First-principles data

Calculations on monoclinic SiGeN2O (P21) with hybrid DFT (HSE06) (remark: doubtful: it includes the strain energy of another functional's geometry) yield a formation energy referenced to the Cmc21 phases of Si2N2O and Ge2N2O of 2.561 meV/atom.